Computed values

When an O atom (bonded to 4 Zn; 3.74 Å from the defect) at an O vacancy holding two H (charge +2; as one H on metal and a hydroxyl; the missing O was bonded to 1 Ga and 3 Zn; nearest metals Ga at 1.7 Å, Zn at 2.0 Å, Zn at 2.1 Å, Zn at 2.4 Å and Ga at 3.3 Å) in amorphous InGaZnO_x (In/Ga/Zn molar ratio 1/3/6) is calculated with r2SCAN (remark: such values missed their lab check; a learned potential made the glass; includes a lasting rearrangement of the glass; the sign means little, as η is near 1), the ¹⁷O quadrupole coupling C_Q (eQV_zz/h) is -2.55 MHz and the electric-field-gradient (EFG) asymmetry η is 0.93.

When an O atom (bonded to 3 In; 2.42 Å from the defect) at interstitial H (charge -1; as H on metal; nearest metals In at 1.8 Å, In at 2.1 Å, In at 2.7 Å, Zn at 3.1 Å and Zn at 3.4 Å) in amorphous oxide of In and Zn in the atomic ratio 2:1 is calculated with LAK on r²SCAN geometries (remark: such values missed their lab check; a learned potential made the glass; usually not the lowest form at this charge; the sign means little, as η is near 1), the ¹⁷O quadrupole coupling C_Q (eQV_zz/h) is 4.15 MHz.

When an O atom (bonded to 3 Ga; 3.46 Å from the defect) at interstitial H (charge -1; as H on metal; nearest metals In at 1.8 Å, Ga at 2.1 Å, Ga at 3.1 Å, Ga at 3.4 Å and Ga at 3.7 Å) in amorphous oxide of In and Ga in the atomic ratio 1:2 is calculated with r2SCAN (remark: such values missed their lab check; a learned potential made the glass; usually not the lowest form at this charge), the ¹⁷O quadrupole coupling C_Q (eQV_zz/h) is 4.93 MHz and the electric-field-gradient (EFG) asymmetry η is 0.54.

When an O atom (bonded to 1 In, 1 Ga and 1 Zn; 3.55 Å from the defect) at interstitial H (charge -1; as H on metal; nearest metals Zn at 1.6 Å, Zn at 1.8 Å, Ga at 3.0 Å, Zn at 3.4 Å and Zn at 3.4 Å) in amorphous InGaZnO$_4$ quenched at 3 K/ps is calculated with HSE06 on r²SCAN geometries (remark: such values missed their lab check; a learned potential made the glass; usually not the lowest form at this charge; includes a lasting rearrangement of the glass), the ¹⁷O quadrupole coupling C_Q (eQV_zz/h) is 5.15 MHz.